r²SCAN predicts that the Sr-Pd-Pt-Ga compound Sr<sub>3</sub>Pd<sub>2</sub>Pt<sub>2</sub>Ga<sub>4</sub> in P-3m1 has a Pd–Ga nearest-neighbor distance of 2.49 Å, a Pt–Ga nearest-neighbor distance of 2.49 Å, a Sr–Pd nearest-neighbor distance of 3.28 Å and a Sr–Pt nearest-neighbor distance of 3.34 Å.
r²SCAN gives LaIrC (lanthanum iridium carbide) in P4<sub>2</sub>/mmc an average volume per atom of 19.1 Å3/atom.
r2SCAN+rVV10 gives the Ca-Sn-Bi compound Ca<sub>2</sub>SnBi in P4/mmm an average Bader volume of Ca of 15.4 Å^3, an average Bader volume of Sn of 41.5 Å^3 and an average Bader volume of Bi of 43.3 Å^3.
r²SCAN predicts that Ba<sub>4</sub>Ag<sub>2</sub>N (barium silver nitride) in P2<sub>1</sub>/m has an average Bader volume of Ba of 38.0 Å^3, an average Bader volume of Ag of 53.3 Å^3 and an average Bader volume of N of 22.7 Å^3.
r²SCAN predicts that ZrTi<sub>3</sub>C<sub>2</sub>Sb<sub>2</sub> in P3m1 has an ε<sub>2</sub>^inter(3 eV) of 13 and an ε<sub>2</sub>^inter(5 eV) of 12.
r²SCAN predicts that the Ca-Y-Mg compound CaY<sub>2</sub>Mg in P4mm has a computed bandgap of 0.00 eV.
r²SCAN predicts that SrAuAl in P63/mmc has a CIE L* of 82, a CIE 1976 a* coordinate of 2, a b* coordinate in CIELAB colour space of 0.00 and a chroma C* of 2.
r²SCAN gives Ca5MgGa6 in Immm a width of the hyperbolic region of 0.00 eV and an avg. Im ε<sub>inter</sub> for λ from 800 to 2500 nm of 45.
r²SCAN gives Ti<sub>2</sub>Nb<sub>2</sub>GaC<sub>3</sub> (titanium niobium gallium carbide) in P6<sub>3</sub>/mmc a mean Bader charge on titanium atoms of 1.51 e, a mean Bader charge on niobium atoms of 1.82 e, a mean Bader charge on gallium atoms of -0.95 e and a mean Bader charge on carbon atoms of -1.91 e.
r2SCAN+U gives NaGaNpO<sub>5</sub> (sodium gallium neptunium oxide) in C2/c a magnetization M of 0.00 μB/atom.
r²SCAN predicts that the Sr-Ac-Zn compound SrAcZn<sub>2</sub> in Fm-3m has a mean Bader charge on strontium atoms of 1.24 e, a mean Bader charge on actinium atoms of 1.24 e and a mean Bader charge on zinc atoms of -1.24 e.
r²SCAN predicts that the Ag-Zn compound Ag<sub>5</sub>Zn<sub>3</sub> in Cmmm has a CIE L* of 89, a CIE 1976 a* coordinate of 5, a b* coordinate in CIELAB colour space of 4 and a chroma C* of 7.